{"formula": "elemental silicon", "sg": "Fd-3m", "case": "ordered B-for-Si substitution (1 per 8 Si sites), P-43m Si7B cell, zero net charge, (111)[11-2] shear deformation with all other strains free to relax", "xc": "r2SCAN meta-GGA", "normal strain ε_n across the shear plane at γ = 1.4% [%]": 0.0, "normal strain ε_n across the shear plane at γ = 3.5% [%]": -0.1, "normal strain ε_n across the shear plane at γ = 7% [%]": -0.3, "normal strain ε_n across the shear plane at γ = 10.5% [%]": -0.5, "normal strain ε_n across the shear plane at γ = 14% [%]": -0.6, "normal strain ε_n across the shear plane at γ = 17.5% [%]": -0.7}
{"formula": "ZnO", "sg": "P63mc", "case": "wurtzite structure, in shear on (11-22) along [-1-123], other stresses relaxed", "xc": "r2SCAN meta-GGA", "normal strain ε_n across the shear plane at γ = 21% [%]": 2.8, "normal strain ε_n across the shear plane at γ = 24.5% [%]": 3.3, "normal strain ε_n across the shear plane at γ = 26.2% [%]": 3.6, "normal strain ε_n across the shear plane at γ = 28% [%]": 3.8}
{"formula": "gallium mononitride", "sg": "P6_3mc", "case": "hexagonal wurtzite, shear plane (10-10), shear direction [0001], cell otherwise free to deform", "xc": "r2SCAN meta-GGA", "remark": "past the first instability in r2SCAN", "normal strain ε_n across the shear plane at γ = 35% [%]": -4.5, "normal strain ε_n across the shear plane at γ = 36.8% [%]": -5.1}
{"formula": "tantalum(III) nitride", "sg": "P-6m2", "case": "WC-type phase, hydrostatically compressed to 4 GPa, then sheared along [1-100] on (0001), other stresses kept at their preload values, stress and strain measured from the preloaded state", "xc": "r2SCAN meta-GGA", "normal strain ε_n across the shear plane at γ = 1.4% [%]": 0.0, "normal strain ε_n across the shear plane at γ = 3.5% [%]": 0.1, "normal strain ε_n across the shear plane at γ = 7% [%]": 0.2, "normal strain ε_n across the shear plane at γ = 10.5% [%]": 0.5, "normal strain ε_n across the shear plane at γ = 14% [%]": 0.9, "normal strain ε_n across the shear plane at γ = 16.1% [%]": 1.1}